First-principles data

[DFT (r2SCAN)] YSc5Ga2O2 in Amm2: ΔHf = -1.63 eV per atom
[DFT-PBEsol] anti-CdI2-type dititanium oxide, N-for-O substitution (N(O)), 25% N substitution (remark: doubtful: the average over energy may be far from the value at the Fermi level itself, and can even change the other way): DOS within ~0.4 eV of EF = 0.538 states/eV per atom
[optB88-vdW] Pd12 Ti3 Y1 in P4/mmm: DOS within ~0.4 eV of EF = 0.270 states/eV per atom
[HSE12] orthorhombic perovskite yttrium scandate, (001)-oriented surface, 10.8 Å thick film (remark: doubtful: it includes the strain energy of another functional's geometry): surface energy σ = 1.51 J/m2
[MS-B86bl] Mg3Zn8Al in R3m, Ca substituting for Mg (next to 1 Al, 3 Mg and 12 Zn), 16.7% Ca: DOS within ~0.4 eV of EF = 0.317 states/eV per atom
[DD-PBE0] calcium hexafluorotitanate in R-3, Ta-for-Ti substitution (Ta(Ti)), 1 out of 4: computed maximum bandgap in the neighbourhood of the Fermi energy = 7.752 eV, computed highest occupied to lowest unoccupied eigenvalue gap = 2.445 eV, maximum spin magnetic moment on a single atom = 0.808 Bohr magnetons
[MACE-MPA-0 (machine-learned potential)] ThCr2Si2-type BaRu2As2: ΔHf = -0.71 eV per atom
[DFT-PBEsol] Fe1 Sb2 Sc3 Ti3 in P-62m: density = 5.548 g/cm3, mean nearest-neighbor separation = 2.696 Å, unit cell dimension a = 7.264 Å, cell parameter along the c axis = 3.785 Å, mean interatomic distance between antimony and its 9 nearest neighbouring atoms = 2.929 Å
[vdW-DF3-opt1] Bi1 Cd1 Cl6 K1 in P312, (11-20)-oriented surface, 13.8 Å thick film: computed lowest direct band-gap energy E_dir = 3.407 eV
[DFT (LDA)] Ir1 Mo1 O6 in P4/mnc, Pt-for-Ir substitution (Pt(Ir)), 1 out of 4 (remark: doubtful: it includes the strain energy of another functional's geometry): ΔE_sub = 2.30 eV
[mBEEF] Mg1 Pd2 Zr1 in Fm-3m: ΔHf = -0.82 eV per atom
[PET-OMat-S (machine-learned potential)] Au4 In1 in I4/m, (100)-oriented surface, 9.9 Å thick film: surface energy σ = 0.71 J/m2
[DFT (LDA)] S4 Sc5 Si1 in I4/m, (110)-oriented surface, 17.5 Å thick film: work function = 3.07 eV
[hybrid DFT (HSE06)] Nb3 Ru1 in Pm-3n, Ta-for-Nb substitution (Ta(Nb)), 1 out of 24: ΔE_sub = -0.11 eV
[DD-r²SCANH+SOC] Al1 At1 Se1 in C2/m, Te-for-Se substitution (Te(Se)), 1 out of 12: computed maximum bandgap in the neighbourhood of the Fermi energy = 2.289 eV, computed highest occupied to lowest unoccupied eigenvalue gap = 2.289 eV
[DFT (r2SCAN)] N3 Sc1 Ti2 in Immm: DOS within ~0.2 eV of EF = 0.349 states/eV per atom
[r²SCAN+D3(BJ)-ATM+SOC] Ga4Al4PAs7 in R3, neutral Ga vacancy (site 1 of 2), 32-atom cell: computed maximum bandgap in the neighbourhood of the Fermi energy = 0.455 eV, computed highest occupied to lowest unoccupied eigenvalue gap = 0.000 eV
[DFT (r2SCAN)] Fe3 P1 W2 in P63/mmc: DOS within ~0.4 eV of EF = 0.804 states/eV per atom, spin polarisation in the vicinity of the Fermi level = -17.38 %, maximum spin magnetic moment on a single atom = 2.142 Bohr magnetons
[r²SCAN+D3(BJ)] ordered WS1.5Te0.5 in Cm: directionally averaged hole effective mass (harmonic mean) = 0.842 m_0
[hybrid DFT (HSE06)] O8 Si1 Ti3 in Pm, neutral Si on the Ti site (Si(Ti)) (site 1 of 3), pure-element reservoirs, 24-atom supercell (remark: doubtful: it includes the strain energy of another functional's geometry): formation energy = 1.30 eV
[TASK] ordered ZrIn0.5Al0.5 in P4/mmm, (110)-oriented surface, 8.6 Å thick film (remark: doubtful: the run may have ended in a false, metastable or unconverged electronic or spin state): work function = 3.46 eV
[r²SCAN-L] La1 P1 Pd1 in P63/mmc, Pt-for-Pd substitution (Pt(Pd)), 1 out of 8 (remark: doubtful: it includes the strain energy of another functional's geometry): ΔE_sub = -0.28 eV
[DFT-PBEsol] Pt4 V1 in I4/m, (110)-oriented surface, 13.0 Å thick film: surface energy σ = 2.56 J/m2
[hybrid DFT (HSE06)] Cd3 Se2 Te1 in Imm2: computed lowest direct band-gap energy E_dir = 1.297 eV
[DFT (r2SCAN)] chalcopyrite copper iron sulfide (remark: not the ground state; doubtful): ΔHf = -0.26 eV per atom [expt.: formation enthalpy = -194.9 kJ/mol (chalcopyrite, 298 K)]
[r²SCAN+rVV10] Pd1 Rh2 Ti3 in P4/mmm, (101)-oriented surface, 11.2 Å thick film: work function = 4.08 eV
[DFT (LDA)] In1 S2 Sc1, (11-20) surface slab, slab thickness of about 7 Å, surface indexed in the ordered cell: conduction band minimum below the vacuum level = 4.26 eV
[rev-vdW-DF2] BaSiF6 in Fm-3m, (110) surface, 9.0 Å film: computed lowest direct band-gap energy E_dir = 4.303 eV
[HISS+SOC] Nb4 W3 in R-3m, (0001)-oriented surface, 6.5 Å thick film: work function = 4.08 eV
[DFT (r2SCAN)] Ca1 Cd1 F6 Rb2 in Fm-3m: unit cell dimension a = 8.862 Å
[DFT (r2SCAN)] Al1 Hf5 Sn2 in C2/c, Ti-for-Hf substitution (Ti(Hf)) (15-fold site), 1 out of 20: unit cell dimension a = 12.29 Å, cell parameter along the b axis = 11.03 Å, cell parameter along the c axis = 5.506 Å, mean dopant–neighbour distance over the 15 closest atoms = 3.244 Å, relative variation of the volume per atom = -0.626 %
[DFT-PBEsol] TiCoSi in P-62m, Mn substituting for Ti, 1 in 9: DOS within ~0.4 eV of EF = 0.736 states/eV per atom, spin polarisation in the vicinity of the Fermi level = -2.14 %, total spin magnetic moment of the cell = 2.457 Bohr magnetons, maximum spin magnetic moment on a single atom = 2.328 Bohr magnetons